Simulation summary

Formula, Space group, Case, Method, Result
Ti7TaN8, Fm-3m, dilute Cl solute, DFT (r2SCAN), solution energy of Cl on the N site 1.51 eV; N-site substitutional solution enthalpy of Cl at solute saturation 3.54 eV; change in supercell volume on replacing one nitrogen atom with chlorine 11.7 Å³
monoclinic CdCu2GeSTe3, No. 8, -, DFT (r2SCAN), density 5.76 g/cm3; energy relative to the most stable decomposition products 35 meV/atom; E_coh per atom 3.09 eV per atom